Simulation summary

BaFe₂GeSe₆ [P1] by DFT-r2SCAN => net magnetic moment 0.00 μB/atom
RuOs₂O₆ [P4₂/mnm] by DFT-r2SCAN (remark: the magnetic order is undecided) => net magnetic moment 0.01 μB/atom